Simulation summary

When the reaction Si2H6(g) → Si2H5* + H* (dissociative adsorption) at the two atoms of one dimer (bare Si and bare Si) on clean strained Si(001)-(2×1), ε_∥ = −1.5% (2.29 nm² supercell) is calculated with rev-vdW-DF2//r2SCAN+rVV10 (remark: not checked against measurements), the precursor-state adsorption energy before reaction (negative = bound) is -0.60 eV and the energy change on going from the separated reactants to the product is -2.28 eV. We ran ωB97M-V//ωB97X-D3(BJ) on the homogeneous gas reaction MoO₂I₂ + NH₃ → MoO(NH₂)(OH)I₂ (addition route) (remark: not checked against measurements) and found that its ΔH_rxn at 298 K is 20.1 kJ mol⁻¹, its ΔG_rxn (100 °C, 1 bar) is 72.8 kJ mol⁻¹, its ΔG_rxn (200 °C, 1 bar) is 86.6 kJ mol⁻¹, its ΔG_rxn (300 °C, 1 bar) is 100.2 kJ mol⁻¹ and its ΔG_rxn (400 °C, 1 bar) is 113.4 kJ mol⁻¹.